Simulation summary

At the r2SCAN+U shifted to the HSE06 gap level, NiAl2O4 (P4122, tetragonal) shows a direct optical absorption onset E_onset at 1 μm⁻¹ of 5.64 eV, a computed absorption onset energy minus bandgap of 0.08 eV, a direct optical absorption onset E_onset at 10 μm⁻¹ of 5.86 eV, a direct-transition absorption coefficient α(589 nm) of 0.00 per μm and an ideal PCE at 0.5 μm absorber thickness (direct transitions only) of 0.0 %. According to r2SCAN shifted to the HSE06 gap, M-fergusonite SmTaO4 (remark: 4f levels left out) has a direct optical absorption onset E_onset at 1 μm⁻¹ of 5.97 eV, a computed absorption onset energy minus bandgap of 0.27 eV, a direct optical absorption onset E_onset at 10 μm⁻¹ of 6.27 eV, a direct-transition absorption coefficient α(589 nm) of 0.00 per μm and an ideal PCE at 0.5 μm absorber thickness (direct transitions only) of 0.0 %. According to r2SCAN shifted to the HSE06 gap, RbK3F4 (Cmmm, orthorhombic) has a direct optical absorption onset E_onset at 1 μm⁻¹ of 8.08 eV, a computed absorption onset energy minus bandgap of 0.05 eV, a direct optical absorption onset E_onset at 10 μm⁻¹ of 8.88 eV, a direct-transition absorption coefficient α(589 nm) of 0.00 per μm and an ideal PCE at 0.5 μm absorber thickness (direct transitions only) of 0.0 %. At the r2SCAN+U shifted to the HSE06 gap level, Ni2CoTeO6 (R3) shows a direct optical absorption onset E_onset at 1 μm⁻¹ of 3.69 eV, a computed absorption onset energy minus bandgap of 0.61 eV, a direct optical absorption onset E_onset at 10 μm⁻¹ of 4.40 eV, a direct-transition absorption coefficient α(589 nm) of 0.00 per μm and an ideal PCE at 0.5 μm absorber thickness (direct transitions only) of 1.0 %. At the r2SCAN+rVV10 shifted to the HSE06 gap level, CdInPuCl6 (P-31c) shows a direct optical absorption onset E_onset at 1 μm⁻¹ of 3.28 eV, a computed absorption onset energy minus bandgap of 0.20 eV, a direct optical absorption onset E_onset at 10 μm⁻¹ of 5.48 eV, a direct-transition absorption coefficient α(589 nm) of 0.00 per μm and an ideal PCE at 0.5 μm absorber thickness (direct transitions only) of 1.2 %. According to r2SCAN+rVV10 shifted to the HSE06 gap, C5H4AgF3N2O3S (C2/c, monoclinic) has a direct optical absorption onset E_onset at 1 μm⁻¹ of 3.19 eV, a computed absorption onset energy minus bandgap of 0.09 eV, a direct optical absorption onset E_onset at 10 μm⁻¹ of 5.09 eV, a direct-transition absorption coefficient α(589 nm) of 0.00 per μm and an ideal PCE at 0.5 μm absorber thickness (direct transitions only) of 1.5 %. According to r2SCAN+rVV10 shifted to the HSE06 gap, Ca3BrCl5 (Cmmm, orthorhombic) has a direct optical absorption onset E_onset at 1 μm⁻¹ of 6.89 eV, a computed absorption onset energy minus bandgap of 0.44 eV, a direct optical absorption onset E_onset at 10 μm⁻¹ of 7.12 eV, a direct-transition absorption coefficient α(589 nm) of 0.00 per μm and an ideal PCE at 0.5 μm absorber thickness (direct transitions only) of 0.0 %. According to r2SCAN shifted to the HSE06 gap, TlZn4Sb3O12 (R3, rhombohedral) has a direct optical absorption onset E_onset at 1 μm⁻¹ of 3.99 eV, a computed absorption onset energy minus bandgap of 0.69 eV, a direct optical absorption onset E_onset at 10 μm⁻¹ of 3.99 eV, a direct-transition absorption coefficient α(589 nm) of 0.00 per μm and an ideal PCE at 0.5 μm absorber thickness (direct transitions only) of 0.0 %. According to r2SCAN shifted to the HSE06 gap, TlBi(SeO4)2 (R-3) has a direct optical absorption onset E_onset at 1 μm⁻¹ of 4.64 eV, a computed absorption onset energy minus bandgap of 0.04 eV, a direct optical absorption onset E_onset at 10 μm⁻¹ of 4.96 eV, a direct-transition absorption coefficient α(589 nm) of 0.00 per μm and an ideal PCE at 0.5 μm absorber thickness (direct transitions only) of 0.0 %. According to r2SCAN+U shifted to the HSE06 gap, CaMnB2O5 (P21/c, monoclinic) has a direct optical absorption onset E_onset at 1 μm⁻¹ of 5.63 eV, a computed absorption onset energy minus bandgap of 0.71 eV, a direct optical absorption onset E_onset at 10 μm⁻¹ of 6.60 eV, a direct-transition absorption coefficient α(589 nm) of 0.00 per μm and an ideal PCE at 0.5 μm absorber thickness (direct transitions only) of 0.0 %. According to r2SCAN+U shifted to the HSE06 gap, FeAlCrO4 (C2/c, monoclinic) has a direct optical absorption onset E_onset at 1 μm⁻¹ of 3.07 eV, a computed absorption onset energy minus bandgap of 0.23 eV, a direct optical absorption onset E_onset at 10 μm⁻¹ of 5.44 eV, a direct-transition absorption coefficient α(589 nm) of 0.00 per μm and an ideal PCE at 0.5 μm absorber thickness (direct transitions only) of 3.7 %. According to r2SCAN+rVV10 shifted to the HSE06 gap, C16H13ClO2S (P-1, triclinic) has a direct optical absorption onset E_onset at 1 μm⁻¹ of 3.53 eV, a computed absorption onset energy minus bandgap of 0.05 eV, a direct optical absorption onset E_onset at 10 μm⁻¹ of 3.60 eV, a direct-transition absorption coefficient α(589 nm) of 0.00 per μm and an ideal PCE at 0.5 μm absorber thickness (direct transitions only) of 1.2 %.